Calculated properties

When an O atom (bonded to 1 In, 1 Ga and 1 Zn; 3.16 Å from the defect) at an O vacancy (charge +2; the missing O was bonded to 1 In, 2 Ga and 1 Zn; nearest metals Ga at 2.1 Å, Ga at 2.2 Å, In at 2.5 Å, Zn at 2.8 Å and Ga at 3.7 Å) in a-InGaZnO₄ (low density, 5.53 g/cc) is calculated with r²SCAN (remark: not checked against measurements; a learned potential made the glass; without the cell's charged background, about 0.2 eV higher per unit of positive charge; with the core hole its sign may differ), the initial-state ΔBE(O 1s) vs. the O mean in the defect-free film is 0.53 eV and the initial-state O 1s core-level binding energy shift relative to the same atom in the defect-free structure is 0.36 eV.
When a C atom (in C9H9O3Ru; bonded to 2 H, C and Ru; C-C 1.44 Å, C-Ru 2.20 Å) of the adsorbed product of the step Ru(dmbd)(CO)3 → C9H9O3Ru* + H* (Ru(dmbd)(CO)3 dissociates at a C-H bond of one of the diene's methyls; dmbd = 2,3-dimethylbutadiene) on Pt(111) (clean surface) (adsorption density 0.94 nm⁻²) is calculated with RPBE ΔSCF on r²SCAN+rVV10 geometries (remark: not checked against measurements; the program warned about the relaxation's electronic state; the product may have lower forms), the core-level C 1s binding-energy shift (relative to C bonded to 2 H, C and Ru in gaseous Ru(dmbd)(CO)3, after adding the adsorbate-free surface's work function) is -0.85 eV.
We ran harmonic transition-state theory on rev-vdW-DF2 on splitting of chemisorbed Ir(C₂H₄) into a iridium adatom and adsorbed C₂H₄ on Ir(111) (remark: this method missed its lab check on barriers) and found that its log₁₀ of the forward rate constant kf (s⁻¹) at 200 °C is 0.6, its log₁₀ of the forward rate constant kf (s⁻¹) at 300 °C is 2.5, its log₁₀ of the forward rate constant kf (s⁻¹) at 400 °C is 3.9 and its log10 of the reverse rate coefficient in s⁻¹ per surface site at 300 °C, for unit coverages of the reacting species is 9.2.
When one Cl atom captured by the N monovacancy in tantalum nitride (TaN) (space group P6̄2m) (Cl adjacent to 5 Ta and 4 N) is calculated with r²SCAN+rVV10 on rescaled r²SCAN geometries (remark: not checked against measurements; the small cell strains the interstitial, raising its energy), the binding energy of interstitial chlorine to the vacancy excluding ZPE (positive for attraction) is 3.63 eV and the zero-point-corrected vacancy binding energy E_bind of interstitial Cl (ZPE from r2SCAN, positive when binding is favorable) is 3.63 eV.
When acetic acid adsorbed on hydroxylated monoclinic HfO2(-111), with 2.3 terminal OH, 2.3 bridging OH and 2.3 H2O per nm² (coverage 0.76 per nm², reacted: split into C2H3O2 (on Hf) and H (on O), 1 O-H bond opened) is calculated with rev-vdW-DF2//r²SCAN+rVV10 (remark: not checked against measurements; other products may be lower), the adsorption energy of the reacted state relative to the gas-phase molecule (negative if exothermic) is -1.50 eV.
When a Ga atom (bonded to 4 O; 2.94 Å from the defect) at interstitial H (charge -1; as a hydroxyl; nearest metals Ga at 2.4 Å, Ga at 2.5 Å, Ga at 2.5 Å, Ga at 2.6 Å and Ga at 2.9 Å) in amorphous Ga2O3 is calculated with r²SCAN (remark: such values missed their lab check; a learned potential made the glass; metals trap two of the electrons, and in HSE06 such forms are almost never as stable as charge +1), the NQCC C_Q for Ga-71 is -14.8 MHz and the η (EFG) is 0.06.
When Mo(110) with adsorbed (CH₃)₃CN is calculated with rev-vdW-DF2 (remark: this method missed its lab check), the formation energy relative to CH₄(g), NH₃(g) and H₂(g) is 0.67 eV.
We ran LDA on polar orthorhombic (Pca21) ZrO2 with Sn on 3.12% of the cation sites (stress-free, one quasi-random Zr31SnO64 cell, single domain, axis 1 the long one and 3 along the polarization as counted from fluorite) (remark: not checked against measurements) and found that its elastic constant C44 is 87 GPa, its elastic constant C55 is 91 GPa and its elastic constant C66 is 130 GPa.
When the reaction O-[C5H13O2Si]* + HfCl4 → O-HfCl3* + [C5H13O2Si]Cl* at a full inhibitor layer of trimethoxy(propyl)silane (bound by Si(nPr)(OMe)3 + H* → SiC5H13O2* + CH4O; 2.0 per nm²) on amorphous TiO₂ with 4.1 OH/nm² (cell footprint 1.46 nm², gas pressure set to 10 Pa) is calculated with transition-state theory on optB88-vdW//r²SCAN+rVV10 (remark: not checked against measurements; from a constrained structure, not a true saddle; one patch of a glass that a learned potential made; the top may be a constrained point on the way into the layer; with estimated vibrations), the lg(k/s⁻¹) for the reaction starting from the adsorbed state, 250 °C is 5.8.
When the gas-phase reaction RhCl(PF3)2 → Rh(PF3)2 + Cl is calculated with a collision-limit estimate on ωB97M-V//PBE0-D3(BJ) with Lindemann falloff (remark: not checked against measurements), the log10 of the upper limit to the rate constant in s⁻¹ at 300 °C in 100 Pa of N₂ is -14.7.
We ran r²SCAN+rVV10 on layered hexagonal (held flat) Al0.75Sc0.25N with Ga on 16.7% of the cation sites (clamped to the wurtzite phase's (0001) plane at 0% biaxial strain, one quasi-random Al28Sc12Ga8N48 cell) (remark: not checked against measurements) and found that its unit-cell dimension a is 3.228 Å and its c lattice parameter is 4.561 Å.
When the reaction Al(N(CH3)2)3* + TiBr4* → Al(N(CH3)2)3Br* + TiBr3* on Al-terminated γ-TiAl(110) is calculated with harmonic transition-state theory on optB88-vdW//rev-vdW-DF2 (remark: the same calculation in rev-vdW-DF2 missed its lab check on barriers; the program warned about an electronic state), the log10 of the forward reaction rate per site in s⁻¹ at unit coverages and 200 °C is 3.7, the log10 of the forward reaction rate per site in s⁻¹ at unit coverages and 300 °C is 5.3, the log10 of the forward reaction rate per site in s⁻¹ at unit coverages and 400 °C is 6.5 and the log10 of the reverse rate coefficient in s⁻¹ per surface site at 300 °C, for unit coverages of the reacting species is 7.8.
We ran r²SCAN on Si-doped tetragonal ZrO₂ (P42/nmc) with 3.12% of the cation sites substituted (fully relaxed, single Zr₃₁SiO₆₄ SQS) (remark: the same calculation in r2SCAN+rVV10 missed its lab check) and found that its mean static relative permittivity at constant strain is 48.1, its minimum principal static dielectric constant (clamped, constant strain) is 19.4, its intermediate principal component of the static permittivity tensor (clamped) is 62.0 and its maximum principal static dielectric constant, strain-clamped is 62.9.
We ran transition-state theory on r²SCAN+rVV10 on the reaction O-H* + ZrCl4 → O-ZrCl3* + HCl at a full inhibitor layer of (dimethylamino)trimethylsilane (bound by SiMe3(NMe2) + H* → SiC3H9* + C2H7N; 2.8 per nm²), less one molecule per cell, on amorphous SiO₂ with 4.1 OH/nm² (cell footprint 1.45 nm², gas pressure set to 10 Pa) (remark: not checked against measurements; one patch of a glass that a learned potential made; the slab has a lower form; with estimated vibrations) and found that its kB T² d ln k/dT for the reaction from the adsorbed state at 250 °C is 0.68 eV, its base-10 logarithm of the Arrhenius A factor for reaction from the adsorbed precursor state in s⁻¹ at 250 °C is 13.1, its lg(k/s⁻¹) for the reaction starting from the adsorbed state, 250 °C is 6.5, its log10 of the back-reaction rate constant in s⁻¹ at 250 °C is 10.8, its −kB d ln k_des/d(1/T) of the gaseous product at 250 °C is 0.43 eV and its log10 A (s⁻¹) for desorption of the gaseous product at 250 °C is 15.6.
When the reaction SiClI2* → SiI2* + Cl* on CoSi(100) is calculated with non-spin-polarized r²SCAN+rVV10//rev-vdW-DF2 in VASP (remark: the same calculation in rev-vdW-DF2 missed its lab check; these minima needn't be the lowest), the ETS − E_min, with min the local minimum just before the transition state is 0.207 eV and the intrinsic reverse barrier from the local minimum adjoining the transition state on the product side is 0.346 eV.
When one CO molecule in hybrid organosilica glass (SiCOH) with CH₂ substituted for one in four bridging oxygens (simulation cell Si₃₂C₁₆O₄₈H₃₂) (lowest-energy site in one cell, centered 3.36 Å from the nearest atom of the pristine glass, shortest contact C–H 2.92 Å) is calculated with rev-vdW-DF2 on r²SCAN+rVV10 geometries (remark: not checked against measurements; the glass is a bond-switching model), the binding energy of the dissolved species in the host (free gas as zero, negative if bound) is -0.29 eV.